Simulation summary

At the r²SCAN on r²SCAN+rVV10 geometries level, a surface N atom (bonded to 3 Ga, and to Ti of the adsorbate; 0.1 Å below the adsorbate-free surface's top heavy atom; one of 2 alike) beside intact adsorbed TiCl4 on clean GaN(10-10) (adsorbed at a surface density of 1.01 × 10¹⁴ per cm²) (remark: partly dissociated, with a bond stretched by over 18%) shows a Bader atomic charge q(N) in the electronic ground state of -1.50 e and a Q_Bader of N (final state, incl. core-hole charge) of -1.31 e.
At the r²SCAN on r²SCAN+rVV10 geometries level, a surface N atom (bonded to H and Al, and to Si of the adsorbate; accepting an H bond from N, donating an H bond to N; level with the adsorbate-free surface's top heavy atom) beside the adsorbed product of the step N-H* + SiH3(NiPr2) → N-SiH3* + HNiPr2 on AlN(10-10), with one NH2 on each top Al and one H on each top N (coverage 1.08 per nm²) (remark: the product may have lower forms) shows a Bader atomic charge q(N) in the electronic ground state of -1.99 e and a Q_Bader of N (final state, incl. core-hole charge) of -1.56 e.
At the r²SCAN on r²SCAN+rVV10 geometries level, an N atom (in C5H12CuNO; bonded to 3 C and Cu) of the adsorbed product of the step O-H* + Cu(dmap)2 → O-Cu(dmap)* + Hdmap (dmap = 1-dimethylamino-2-propoxo) on SiO2(101) (α-cristobalite, single SiOH: 4.9 nm⁻²) (adsorbed at a surface density of 0.61 × 10¹⁴ per cm²) (remark: the product may have lower forms) shows a Bader atomic charge q(N) in the electronic ground state of -1.08 e, a Q_Bader of N (final state, incl. core-hole charge) of -1.14 e, a N local magnetic moment (spin part, ground state) of 0.14 Bohr magnetons, a μ_spin(N) with the core hole of 0.04 Bohr magnetons and a Bader electrons gained by the adsorbate upon core-hole creation (overestimates the charge transfer) of 0.16.
At the r²SCAN on r²SCAN+rVV10 geometries level, a surface N atom (bonded to 2 Si, and to Si of the adsorbate; level with the adsorbate-free surface's top heavy atom) beside reacted SiH4 (split into SiH3 (on N) and H (on Si)) on clean (10-10) surface of β-Si3N4 (adsorbed at a surface density of 0.76 × 10¹⁴ per cm²) (remark: other products may be lower) shows a Bader atomic charge q(N) in the electronic ground state of -2.30 e and a Q_Bader of N (final state, incl. core-hole charge) of -1.73 e.
According to r²SCAN on r²SCAN+rVV10 geometries, an N atom (in C9H24HfN3; bonded to 2 C and Hf; one of 3 alike) of the adsorbed product of the step O-H* + Hf(NEtMe)4 → O-Hf(NEtMe)3* + HNEtMe on (0001) face of alpha-phase Al2O3, hydroxylated to 5.1 terminally bound and 5.1 bridge-bonded OH per nm² (adsorbed at a surface density of 0.73 × 10¹⁴ per cm²) (remark: the product may have lower forms) has a Bader atomic charge q(N) in the electronic ground state of -1.30 e, a Q_Bader of N (final state, incl. core-hole charge) of -1.21 e, a Bader electrons gained by the adsorbate upon core-hole creation (overestimates the charge transfer) of 0.10 and a difference between the highest and lowest initial-state N 1s shifts of like atoms of 0.22 eV.
At the DFT (r2SCAN) level, the Al–F complex (Al_Si–F_O) in sinoite (Si2N2O) (charge 0, atom: N with 2 Si at 1.69 Å and 1 Al at 1.79 Å, 1.8 Å from the defect) shows a ground-state q_Bader(N) of -2.31 e and a Bader charge difference Δq of N (defective minus pristine crystal) of 0.00 e.
According to r²SCAN on r²SCAN+rVV10 geometries, a surface N atom (bonded to 4 Ta, and to Zn of the adsorbate; 0.2 Å above the adsorbate-free surface's top heavy atom) beside intact adsorbed ZnEt2 on adsorbate-free cubic-phase TaN(100) with structural distortion (adsorbed at a surface density of 0.65 × 10¹⁴ per cm²) (remark: the thin slab distorts; the surface is metastable, as it has a lower form) has a Bader atomic charge q(N) in the electronic ground state of -1.62 e and a Q_Bader of N (final state, incl. core-hole charge) of -1.39 e.
According to r²SCAN on r²SCAN+rVV10 geometries, an N atom (in H3N2; bonded to H and N, and to Ga of the surface; accepting an H bond from O) of the adsorbed product of the step OH* + N2H4 → NHNH2* + H2O on hydroxylated β-Ga2O3(010), with 5.8 terminal OH and 5.8 bridging OH per nm² (coverage 0.73 per nm²) (remark: the product may have lower forms) has a Bader atomic charge q(N) in the electronic ground state of -0.92 e, a Q_Bader of N (final state, incl. core-hole charge) of -0.92 e and a Bader electrons gained by the adsorbate upon core-hole creation (overestimates the charge transfer) of 0.35.
At the r²SCAN on r²SCAN+rVV10 geometries level, an N atom (in C6H16HfN2; bonded to 2 C and Hf; one of 2 alike) of the adsorbed product of the step O-H* + O-Hf(NEtMe)3* → (O)2Hf(NEtMe)2* + HNEtMe (earlier: Hf(NEtMe)4 binds at O-H and loses NEtMe as HNEtMe) on amorphous Ta2O5 bearing 4.7 OH groups per square nanometer (adsorbed at a surface density of 0.79 × 10¹⁴ per cm²) (remark: one small patch, and a learned potential made the glass; the surface is metastable, as it has a lower form; the product may have lower forms) shows a Bader atomic charge q(N) in the electronic ground state of -1.28 e, a Q_Bader of N (final state, incl. core-hole charge) of -1.19 e and a Bader electrons gained by the adsorbate upon core-hole creation (overestimates the charge transfer) of 0.17.
At the DFT (r2SCAN) level, the Al–Si complex (Al_B–Si_B) in hexagonal BN (+1 charge state, lattice parameters fixed at experimental values) shows a QTAIM charge of a single N atom 0.9 Å away from the defect centre of -2.28 e, a QTAIM charge of a single N atom 2.0 Å away from the defect centre of -2.26 e, a QTAIM charge of a single N atom 2.1 Å away from the defect centre of -2.25 e, a QTAIM charge of a single B atom 2.3 Å away from the defect centre of 2.23 e, an average partial charge from Bader analysis of 2 nitrogen atoms 2.8 Å away from the defect center of -2.25 e and a QTAIM charge of a single N atom 3.0 Å away from the defect centre of -2.28 e.
According to r²SCAN on r²SCAN+rVV10 geometries, a surface N atom (bonded to H and Si, and to In of the adsorbate; level with the adsorbate-free surface's top heavy atom) beside the adsorbed product of the step N-H* + InMe3 → N-InMe2* + CH4 on Si(100)-(2×1) slab with one NH2 at the same end of every dimer in a row and one H at the opposite end (adsorbed at a surface density of 0.85 × 10¹⁴ per cm²) (remark: the product may have lower forms) has a Bader atomic charge q(N) in the electronic ground state of -1.76 e and a Q_Bader of N (final state, incl. core-hole charge) of -1.46 e.
According to DFT (r2SCAN), the N–Y complex (N_O–Y_Zr) in Hf1 O4 Zr1 (Pc, no. 7) (polar orthorhombic phase, Hf and Zr in alternate (001) planes, charge +2, on the O site with 2 Hf at 2.04 to 2.13 Å and 1 Zr at 2.17 Å, atom: N with 2 O at 1.47 to 1.48 Å and 2 Hf at 2.11 to 2.27 Å, part of the defect) has a ground-state q_Bader(N) of -0.27 e.
At the r²SCAN on r²SCAN+rVV10 geometries level, an N atom (in C6H19AlN3; bonded to H, 2 C and Al; donating an H bond to O) of reacted Al(NMe2)3 (turned into C6H19AlN3 (with H from the slab, on Hf and O)) on amorphous HfO2 with 6.7 OH per nm² (coverage 0.84 per nm²) (remark: one small patch, and a learned potential made the glass; other products may be lower) shows a Bader atomic charge q(N) in the electronic ground state of -1.37 e, a Q_Bader of N (final state, incl. core-hole charge) of -1.29 e and a Bader electrons gained by the adsorbate upon core-hole creation (overestimates the charge transfer) of 0.13.
At the r²SCAN on r²SCAN+rVV10 geometries level, an N atom (bonded to 2 C and Si, and to In of the surface) of intact adsorbed SiMe2(NMe2)2 on clean In0.5Ga0.5As(110) (adsorbed at a surface density of 0.69 × 10¹⁴ per cm²) (remark: the alloy is an ordered stand-in) shows a Bader atomic charge q(N) in the electronic ground state of -1.45 e, a Q_Bader of N (final state, incl. core-hole charge) of -1.31 e and a Bader electrons gained by the adsorbate upon core-hole creation (overestimates the charge transfer) of 0.22.
According to r²SCAN on r²SCAN+rVV10 geometries, an N atom (bonded to H, C and Si, and to Zr of the surface) of intact adsorbed SiH2(NHtBu)2 on clean m-ZrO2(-111) (adsorbed at a surface density of 0.75 × 10¹⁴ per cm²) has a Bader atomic charge q(N) in the electronic ground state of -1.56 e, a Q_Bader of N (final state, incl. core-hole charge) of -1.38 e and a Bader electrons gained by the adsorbate upon core-hole creation (overestimates the charge transfer) of 0.21.
According to r²SCAN on r²SCAN+rVV10 geometries, an N atom (in C7H13N2Ti; bonded to 2 C and Ti; accepting an H bond from N) of the adsorbed product of the step N-Ti(C5H5)(NMe2)2* + NH3 → N-Ti(C5H5)(NH2)(NMe2)* + HNMe2 (earlier: TiCp(NMe2)3 binds at N-H and loses NMe2 as HNMe2) on NH/TiN(111) (1 ML, bulk-continuation N sites) (adsorbed at a surface density of 1.08 × 10¹⁴ per cm²) (remark: an idealized termination; the product may have lower forms) has a Bader atomic charge q(N) in the electronic ground state of -1.23 e.
According to r²SCAN on r²SCAN+rVV10 geometries, an N atom (bonded to 2 H and C, and to Co of the surface) of intact adsorbed BuNH2 on bare Co(0001) (coverage 1.19 per nm²) has a Bader atomic charge q(N) in the electronic ground state of -1.17 e, a Q_Bader of N (final state, incl. core-hole charge) of -1.27 e and a Bader electrons gained by the adsorbate upon core-hole creation (overestimates the charge transfer) of 0.44.
At the DFT (r2SCAN) level, Ca on La's site next to N on O's site in rhombohedral LaAlO3 (R-3c) (charge +2, atom: N with 2 O at 1.51 Å, 1 Al at 1.84 Å, 1 Ca at 2.29 Å and 3 La at 3.17 to 3.24 Å, part of the defect) shows a ground-state q_Bader(N) of -0.43 e.
At the r²SCAN on r²SCAN+rVV10 geometries level, an N atom (bonded to 2 C and Si) of intact adsorbed SiH2(NMe2)2 on bare (111)-oriented copper surface (adsorbed at a surface density of 1.14 × 10¹⁴ per cm²) shows a Bader atomic charge q(N) in the electronic ground state of -1.58 e.
At the DFT (r2SCAN) level, nitrogen trapped by the molybdenum vacancy in Mo3 Si1 (Pm-3n, no. 223) (N coordination: 1 Si + 3 Mo) shows a partial charge on nitrogen from Bader analysis of -1.69 e and a nitrogen atomic volume V from Bader partitioning of 11.3 Å³.